First-principles data

| Compound | Case | Method | Remark | Result |
|---|---|---|---|---|
| amorphous indium gallium zinc oxide with an atomic ratio of In:Ga:Zn = 2:2:1 | Ga atom (bonded to 4 O at 1.83 to 1.93 Å), melt-quench model no. 8, without defects | r2SCAN | such values missed their lab check; a learned potential made the glass | ⁷¹Ga C_Q 12.1 MHz; asymmetry parameter η of the electric field gradient tensor 0.31 |
| 180° polarization domain wall on the (100) plane of orthorhombic HfO₂ (space group No. 29, Pca2_1) | biaxially strained by -1% in the plane normal to the polar axis, with the tetragonal pattern kept and the polar layers offset by half a cell | HSE06 on r²SCAN+rVV10 geometries | not checked against measurements; no true barrier, as the top lies below an end in this method | domain-wall migration barrier for a one-step shift of the whole wall, with O staying in its cation tetrahedron -0.8 mJ/m² |
| NH₂/NH-terminated β-Si₃N₄(0001) with 6.0 NH₂ nm⁻² and 6.0 NH nm⁻² | I atom (bonded to Si) of intact adsorbed SiH2I2, θ = 0.67 nm⁻² | r²SCAN+rVV10 | - | iodine–silicon bond length 2.48 angstrom; perpendicular height above the outermost heavy atom of the adsorbate-free substrate 3.2 angstrom |
| bare (111)-oriented iridium surface | Ru atom (in C14H17Ru; bonded to 10 C) of the adsorbed product of the step Ru(EtCp)2 → C14H17Ru* + H* (Ru(EtCp)2 dissociates at a C-H bond of an ethyl's CH3), θ = 0.98 nm⁻² | RPBE ΔSCF on r²SCAN+rVV10 geometries | not checked against measurements; the product may have lower forms; a charge-transfer final state, so the main line may lie higher; less sure for a transition metal in a compound | core-level Ru 3d5/2 binding-energy shift (relative to Ru bonded to 10 C in gaseous Ru(EtCp)2, after adding the adsorbate-free surface's work function) 0.11 eV |